Computed values

NaTl2PuF6 in C2/m was studied in r2SCAN shifted to the HSE06 gap, where its refractive index at 589 nm (along b) equals 1.72, its refractive index at 589 nm (along c) equals 1.73 and its refractive index at 589 nm (perpendicular to the bc plane) equals 1.74.
Within r2SCAN, MgAg$_{4}$Ga$_{3}$ in C2/m is found to have an elastic constant (C46) of -6.0 GPa.